Simulation summary

1. Nb₃Au₂ in I4/mmm, No. 139, Ru_Au center, 1 in 10: r²SCAN length of lattice vector a 3.387 Å, unit-cell edge length c 15.36 Å, average bond length at the dopant site (14 nearest neighbors) 3.011 Å, volume change per atom -0.383 %
2. PbSeO4 in P21/c, (001) surface, 10.5 Å film: PBEsol electron affinity χ 4.19 eV
3. La₂Rh₄ZnGa₃ in P4̄m2, No. 115: HSE06 DOS near E_F (about ±0.4 eV) 0.383 states/eV per atom
4. InGaAlP₃(010) surface in Cc, No. 9, 11.9 Å film: r2SCAN+D3(BJ) surface formation energy 1.07 J m⁻²